DFT results

* Ni3N (P6322), dilute Cu solute: r2SCAN (remark: it replaces Ni) heat of solution at saturation 0.49 eV, change of volume 1.5 Å³ per solute atom
* CuAu-type NiPt, dilute S dopant: r2SCAN (remark: it replaces Pt) heat of solution at saturation 2.06 eV, change of volume 0.5 Å³ per solute atom, solute moment 0.1 μB
* WFeB (Pnma), dilute Cr dopant: r2SCAN (remark: it replaces Fe) heat of solution at saturation 0.14 eV, change of volume 1.2 Å³ per solute atom, solute moment 0.9 μB
* HfTiN₂ (P4/mmm), dilute Fe dopant: r2SCAN (remark: it replaces Ti) heat of solution at saturation 0.92 eV, change of volume 0.5 Å³ per solute atom, solute moment 3.1 μB
* Co₇NiSi₁₆ (Fm3̄m), dilute Ta dopant: r2SCAN (remark: it replaces Si) heat of solution at saturation 1.42 eV, change of volume 9.0 Å³ per solute atom
* WC-type MoN, dilute Sn dopant: r2SCAN (remark: it replaces Mo) heat of solution at saturation 3.45 eV, change of volume 7.1 Å³ per solute atom
* TaRhGe (Pnma), dilute boron substituting for germanium (B_Ge): r2SCAN heat of solution at saturation 0.90 eV, change of volume -7.7 Å³ per solute atom
* SrMo6S8 (R-3), dilute Al solute: r2SCAN (remark: it replaces Sr) heat of solution at saturation 1.18 eV, change of volume -4.7 Å³ per solute atom
* hexagonal WC (P-6m2), dilute Sc solute on W's site: r2SCAN heat of solution at saturation 2.97 eV, change of volume 3.2 Å³ per solute atom
* L10 FePt (P4/mmm), dilute Ba solute: r2SCAN (remark: it replaces Fe) heat of solution at saturation 5.01 eV, change of volume 21.6 Å³ per solute atom
* Sc₃Fe₂Si₃ (Cmcm), dilute As dopant: r2SCAN (remark: it replaces Si) heat of solution at saturation 0.35 eV, change of volume -0.2 Å³ per solute atom
* MgNi₃B₂ (P6₄22), dilute Al dopant: r2SCAN (remark: it replaces Mg) heat of solution at saturation 0.29 eV, change of volume -1.7 Å³ per solute atom
* filled beta-manganese Mo₃Co₂N, dilute Al dopant: r2SCAN (remark: it replaces Co) heat of solution at saturation 1.04 eV, change of volume 1.9 Å³ per solute atom
* Ni3PdSi4 (P21/m), dilute Ir solute: r2SCAN (remark: it replaces Pd) heat of solution at saturation -0.18 eV, change of volume -1.0 Å³ per solute atom
* AgAu₂ (Immm), dilute Si dopant: r2SCAN (remark: it replaces Au) heat of solution at saturation 0.95 eV, change of volume -2.4 Å³ per solute atom
* CsCl-type HfRh, dilute Si dopant: r2SCAN (remark: it replaces Rh) heat of solution at saturation 1.47 eV, change of volume 1.0 Å³ per solute atom
* MoP (P6̄m2), dilute Y dopant: r2SCAN (remark: it replaces Mo) heat of solution at saturation 2.82 eV, change of volume 12.7 Å³ per solute atom
* L10 MnPt, dilute Bi dopant: r2SCAN (remark: it replaces Mn) heat of solution at saturation 2.42 eV, change of volume 14.7 Å³ per solute atom
* ZrRh (Pnma), dilute Si dopant: r2SCAN (remark: it replaces Rh) heat of solution at saturation 1.09 eV, change of volume 0.7 Å³ per solute atom
* MnB4 (Pnnm), dilute Ga solute: r2SCAN (remark: it replaces B) heat of solution at saturation 3.01 eV, change of volume 9.8 Å³ per solute atom
* PbOsO₃ (Fd3̄m), dilute V dopant: r2SCAN (remark: it replaces Os) heat of solution at saturation 0.65 eV, change of volume -1.1 Å³ per solute atom, solute moment 1.0 μB
* CaLaCo₄B₄ (P4/mmm), dilute Ti dopant: r2SCAN (remark: it replaces Ca) heat of solution at saturation 2.81 eV, change of volume -10.4 Å³ per solute atom, solute moment 1.0 μB
* Ni₇PtSi₈ (P1̄), dilute V dopant: r2SCAN (remark: it replaces Ni) heat of solution at saturation 1.07 eV, change of volume 4.4 Å³ per solute atom, solute moment 0.7 μB
* BaRu₂Ge₂ (Fddd), dilute P dopant: r2SCAN (remark: it replaces Ge) heat of solution at saturation -0.10 eV, change of volume -6.2 Å³ per solute atom
* Co₃B (Pnma), dilute Pd dopant: r2SCAN (remark: it replaces Co) heat of solution at saturation 0.53 eV, change of volume 5.1 Å³ per solute atom, solute moment 0.1 μB
* Co2AlSi2 (P-3m1), dilute B solute on Si's site: r2SCAN heat of solution at saturation 1.98 eV, change of volume -5.0 Å³ per solute atom
* Y8CoIn3 (P63mc), dilute Ga solute: r2SCAN (remark: it replaces In) heat of solution at saturation 0.08 eV, change of volume -8.2 Å³ per solute atom
* ZrFe₄P₂ (P4₂/mnm), dilute Al dopant: r2SCAN (remark: it replaces Fe) heat of solution at saturation 0.82 eV, change of volume 0.5 Å³ per solute atom
* alpha-ZrSi, dilute boron substituting for silicon (B_Si): r2SCAN heat of solution at saturation 0.93 eV, change of volume -8.2 Å³ per solute atom
* Ba2ZrRuO6 (Fm-3m), dilute Si solute: r2SCAN (remark: it replaces Ru) heat of solution at saturation 1.73 eV, change of volume -10.9 Å³ per solute atom
* Ta₃GaC₂ (P6₃/mmc), dilute oxygen substituting for carbon (O_C): r2SCAN heat of solution at saturation 1.97 eV, change of volume 0.4 Å³ per solute atom
* WGe₂ (I4/mmm), dilute Zr dopant: r2SCAN (remark: it replaces W) heat of solution at saturation 0.68 eV, change of volume 8.2 Å³ per solute atom